monoclinic HfO₂ (P2₁/c), S atom occupying an O lattice site next to a Ba atom occupying a Hf lattice site, charge 0, on the O site with 3 Hf at 2.04 to 2.14 Å, atom: Ba with 6 O at 2.34 to 2.64 Å and 1 S at 2.74 Å, part of the defect / r2SCAN ΔSCF (remark: such values missed their lab check, which had only other elements) / Ba 3d core-level binding energy shift relative to substitutional Ba on the Hf site in charge state -2 1.05 eV / initial-state contribution to the Ba 3d core-level shift relative to substitutional Ba on the Hf site in charge state -2 1.21 eV / final-state relaxation contribution to the Ba 3d BE shift (reference: Ba on the Hf sublattice at charge -2) -0.16 eV